First-principles data

According to MACE-MPA-0 (machine-learned potential), PbCu2BeSe4 (Aem2) has a bulk elastic modulus of 53 GPa.
At the rVV10 level, Kr (Fm-3m) shows a bulk elastic modulus of 6 GPa. When Kr (fcc, Fm-3m) is measured, the bulk modulus is 3.5 GPa.
According to SevenNet-l3i5 (machine-learned potential), Cu4PtSr (P-6m2) has a bulk elastic modulus of 90 GPa.
At the SevenNet-0 (machine-learned potential) level, Si5Ge3Sn2 (Cm) shows a bulk elastic modulus of 58 GPa.
At the SevenNet-0 (machine-learned potential) level, AgCuNi12Pd2 (Cmmm) shows a bulk elastic modulus of 183 GPa.
According to DFT (r2SCAN), AlCu2Ca (R-3m) has a bulk elastic modulus of 62 GPa.
According to MACE-MPA-0 (machine-learned potential), Al5CoAg4 (P4/mmm) has a bulk elastic modulus of 93 GPa.
According to SevenNet-0 (machine-learned potential), Li3Co2Hf3 (P-62m) (remark: doubtful: it relaxed to a cell whose proportions differ from the given one's by over 8%) has a bulk elastic modulus of 84 GPa.
According to SevenNet-l3i5 (machine-learned potential), Pd3Fe5Pt2 (P2/m) has a bulk elastic modulus of 162 GPa.
At the DFT (PBEsol) level, GaRuCr (P3m1) (remark: doubtful) shows a bulk elastic modulus of 203 GPa.
According to PET-OMat-S (machine-learned potential), Cd3BeSeTe3 (P3m1) has a bulk elastic modulus of 40 GPa.
At the MACE-MPA-0 (machine-learned potential) level, ZnCd7SeTe7 (R3m) shows a bulk elastic modulus of 35 GPa.
According to DFT (r2SCAN), Ga2Rh (Fm-3m) (constrained to the RhSn2 lattice) has a bulk elastic modulus of 19 GPa.
According to MACE-MPA-0 (machine-learned potential), ZnNi2IrSc4 (R-3m) has a bulk elastic modulus of 107 GPa.
According to r²SCAN+D3(BJ), Sn4Ti (Cmmm) has a bulk elastic modulus of 74 GPa.
According to DFT (PBEsol), Ca2AsH (P4/nmm) has a bulk elastic modulus of 51 GPa.